compound	symmetry	case	functional	remark	result
H-covered InN(0001)	-	reaction AlCl3(g) + H* → AlCl2* + HCl(g) (exchange with a surface group; the molecule's Cl atom bonds to the surface group's H atom, and the rest of the molecule stays on the surface) at a surface In atom, H on three top atoms in four, 1.30 nm² cell	r2SCAN+rVV10	-	Cl-H distance at the transition state (a bond that the reaction forms) 1.48 Å; In-H distance at the transition state (a bond that the reaction breaks) 2.26 Å; Al-Cl distance at the transition state (a bond that the reaction breaks) 2.50 Å; lower bound on the transition state's imaginary frequency 438 cm-1
amorphous phase of In-Ga-Zn-O with 4:1:1 cation stoichiometry	-	O atom (bonded to 4 In; 3.89 Å from the defect) at an O vacancy (charge +2; the missing O was bonded to 3 In; nearest metals In at 2.3 Å, In at 2.4 Å, In at 2.8 Å, In at 3.6 Å and In at 3.6 Å)	LAK on r2SCAN geometries	such values missed their lab check; a learned potential made the glass; includes a lasting rearrangement of the glass	quadrupole coupling C_Q of ¹⁷O 4.00 MHz
bixbyite In2O3	Ia-3	N on O's site next to Sn on In's site, charge +1, spin 1/2, on the In site with 6 O at a mean 2.18 Å, about C1 symmetry	PBEsol on HSE06 geometries	-	net spin on all the In atoms 0.01 electrons; net spin on all the N atoms 0.71 electrons; net spin on all the O atoms 0.29 electrons; net spin on all the Sn atoms -0.01 electrons
amorphous indium-gallium oxide (1:2 In:Ga)	-	O atom (bonded to 2 In and 2 Ga at 1.97 to 2.25 Å), melt-quench model no. 7, without defects	DFT-r2SCAN	such values missed their lab check; a learned potential made the glass	quadrupole coupling C_Q of ¹⁷O -2.11 MHz; field-gradient asymmetry η 0.66
interstitial hydrogen in amorphous Ga2O3	-	realization no. 4 of the 180-atom cell	HSE06 + transition-state theory with r2SCAN prefactors	a learned potential made the glass; the activation energy is too high, to judge by measurements	log10 of the defect's diffusivity in cm²/s (at 100 °C, Fermi level at the conduction band minimum, with trapping at charge -1) -19.8; log10 of the defect's diffusivity in cm²/s (at 200 °C, Fermi level at the conduction band minimum, with trapping at charge -1) -15.9; log10 of the defect's diffusivity in cm²/s (at 300 °C, Fermi level at the conduction band minimum, with trapping at charge -1) -13.3; log10 of the defect's diffusivity in cm²/s (at 400 °C, Fermi level at the conduction band minimum, with trapping at charge -1) -11.5
Hf(cyclo[C(CH2)CHCHCHCH])(MeCp) adsorbed on Hf/N-terminated HfN(100)	-	-	rev-vdW-DF2	this method missed its lab check; an adsorbate's ring lies on the surface, and has nearly left its metal	formation energy (against Hf(s), CH4(g) and H2(g)) 9.46 eV
oxygen at an interstitial site near the junction of monoclinic-phase ZrO2(001) and amorphous SiO2	-	2.4 Å into the monoclinic ZrO2 from interface 1, bonded to 1 O at charge +2, bonded to 1 Si + 1 Zr at charge -2	DFT-r2SCAN	one site in one model; a metastable level in HSE06; includes a wider rearrangement of the stack; the defect moves or rebonds away from this site; not converged with the cell's size; its depth differs with its charge; the same calculation in HSE06 missed its lab check	transition level above valence band of monoclinic ZrO2 (+2/+1) 2.30 eV
reaction H2O* + I* → HI* + OH* on the Pt(111) surface	-	-	harmonic transition-state theory on rev-vdW-DF2	this method missed its lab check on barriers; probably too high; no saddle, and the path may rise further	log10 of the forward rate constant in s⁻¹ (200 °C, per site at unit coverages) -9.5; log10 of the forward rate constant in s⁻¹ (300 °C, per site at unit coverages) -5.6; log10 of the forward rate constant in s⁻¹ (400 °C, per site at unit coverages) -2.8
Mg3CdTe4	No. 215	point defect Mo(Mg), ordered alloy	DD-RSH-CAM	-	distance from the Mo atom to its nearest neighbour, Te (charge -1) 2.87 Å; displacement of the Mo atom from the lattice site (charge -1) 0.01 Å
the gas-phase dissociation Fe(CO)3(thf)⁻ → Fe(CO)3⁻ + THF	-	thf: tetrahydrofuran	ωB97M-V//ωB97X-D3(BJ)	not checked against measurements; spin-contaminated; a ground state's spin is unsure	dissociation energy at 0 K 0.25 eV
aqueous cleavage of the Si-Si bond of SiH-Si at a corner of a ten-atom cage cut from silicon and capped with H, as on a (111) face (a cluster model of silicon) by HF with H3O⁺	-	1 M pre-complexed etchant, +3 explicit H2O, direct reaction, no adduct formed	ωB97M-V/C-PCM//B3LYP-D4	this method missed its lab check	Gibbs energy of the reactant complex relative to the separated reactants (25 °C) 41.5 kJ/mol; Gibbs energy of the transition state relative to the separated reactants (Si-F forms, Si-Si breaks and 3 H transfers, 25 °C) 175.8 kJ/mol; Gibbs energy of the product complex relative to the separated reactants (25 °C) -24.5 kJ/mol
4H-SiC	P63mc	O on C's site next to Ti on Si's site, 4H polytype, charge -1, Cs symmetry	RPBE at r2SCAN's lattice	-	mean distance from O to 2 Si neighbours (for the defect's O) 1.700 Å
RhAl	No. 221	potassium diffusion via vacancies, on the Al sublattice, in a pair with one Al vacancy	DFT-r2SCAN	not checked against measurements	solute-vacancy binding energy (positive if they attract) -0.01 eV
Au_1 on Ni(100)	-	-	r2SCAN+rVV10	this method missed its lab check on barriers	hopping diffusion barrier in the easiest direction 0.620 eV
MgO	-	(Ti(Mg)–F(O)) defect complex, charge +1, spin 1, about C4v symmetry, nucleus: Ti with 5 O at 2.13 to 2.16 Å and 1 F at 2.24 Å, part of the defect and with the most spin	DFT-HSE06	not checked against measurements	quadrupole coupling eQVzz/h of ⁴⁷Ti -13.9 MHz; field-gradient asymmetry η 0.00
CHOH adsorbed on the (110) face of molybdenum with an existing adlayer of 2.3 acac/nm²	-	1.75 nm² cell, acac: acetylacetonate	optB88-vdW//rev-vdW-DF2	the same calculation in rev-vdW-DF2 missed its lab check on clean surfaces; the layer has a lower arrangement that the search missed	formation energy (against CH4(g), H2O(g) and H2(g)) 1.05 eV